Calculated properties

Task: estimate the r2SCAN+rVV10 result for orthorhombic Bi$_3$O$_4$ (space group P222, no. 16).
Answer: V/N 17.7 Å^3/atom

Q: What does r2SCAN+rVV10 give for orthorhombic Ti$_2$(CN$_2$)N$_2$ (space group Immm, no. 71)?
A: The V/N is 12.3 Å^3/atom.

Q: What does DFT-r2SCAN give for trigonal ScInN (space group P-3m1, no. 164)?
A: The V/N is 19.4 Å^3/atom.

Task: estimate the DFT-r2SCAN result for cubic Ti$_3$Mn (space group Fm-3m, no. 225).
Answer: V/N 16.5 Å^3/atom